Simulation summary

RPBE at r2SCAN's lattice run on wurtzite beryllium oxide, B–Li defect pair (B_Be–Li_Be), Cs geometry, charge q = 0 finished: bond length B-O (the shortest at the defect) = 1.459 Å, mean distance from Li to 4 O neighbours (for the defect's Li) = 1.808 Å
PBEsol at r2SCAN's lattice run on 4H-silicon carbide (space group P63mc), B–O defect pair (B_C–O_i), 4H polytype, charge state +1, point group Cs finished: bond length B-O (at the defect) = 1.386 Å